Computed values

HSE03 run on ScRh2PtB in P4/mmm, neutral Pt-on-Rh antisite, 30-atom cell finished: density of states within about 0.4 eV of the Fermi level = 0.289 states/eV per atom
PBEsol run on ZrAuIn in P-62m, (10-10) surface, 12.4 Å film finished: surface energy = 1.62 J/m²
SCAN+rVV10 run on HfZr2Au in P4/mmm, #123 finished: density of states within about 0.4 eV of the Fermi level = 0.818 states/eV per atom
optB88-vdW run on NbSe2 in Cm, #8, Sb-on-Se substitution (site 2 of 2), 1 in 24 (remark: doubtful: it includes the strain energy of another functional's geometry) finished: substitution energy = 1.85 eV
PBEsol run on MnCo5(1 1 0) in P4/mmm, #123, 5.2 Å film finished: density of states within about 0.2 eV of the Fermi level = 1.369 states/eV per atom, spin polarisation near the Fermi level = -59.79 %, largest spin moment on one atom = 3.704 μB
LDA run on VSnO2 in R-3m finished: density of states within about 0.4 eV of the Fermi level = 0.730 states/eV per atom, spin polarisation near the Fermi level = 81.90 %, largest spin moment on one atom = 1.956 μB
HSEsol run on MnFePtNi3 in P4mm, #99 finished: density of states within about 0.2 eV of the Fermi level = 0.366 states/eV per atom, spin polarisation near the Fermi level = -38.29 %, largest spin moment on one atom = 3.893 μB
mBEEF run on ScAsSe in I4/mmm, #139, neutral vacancy on the As sublattice, 30-atom cell finished: calculated gap between filled and empty levels = 0.000 eV
EAM (force field) run on Pt3Pd(0001) in P63/mmc, #194, 9.3 Å film finished: surface energy = 2.01 J/m²
HSE06 run on Pb6S5Te(0 1 0) in C2/m, #12, 12.8 Å film finished: calculated smallest direct gap = 1.754 eV
r2SCAN0 run on Ga7P5Sb2 in Cm, #8 finished: calculated widest gap near the Fermi level = 1.453 eV, calculated gap between filled and empty levels = 1.453 eV
HISS run on Fe8N in I4/mmm, (101) surface, 8.3 Å film (remark: doubtful: this k-mesh is coarse for a metal) finished: work function = 4.48 eV
HSE06 run on Nb2RhCo in P4/mmm, (110) surface, 4.0 Å film finished: work function = 4.13 eV
PBEsol run on Fe2Pt2Pd5(1 0 0) in C2/m, #12, 8.2 Å film finished: work function = 4.88 eV
PBEsol run on Ti3Ir2Ga3 in P-62m, #189, neutral Ti-on-Ga antisite defect, 24-atom cell finished: density of states within about 0.4 eV of the Fermi level = 0.699 states/eV per atom
HSE06 run on RuB(1 0 0) in Immm, #71, 7.2 Å film finished: density of states within about 0.2 eV of the Fermi level = 0.375 states/eV per atom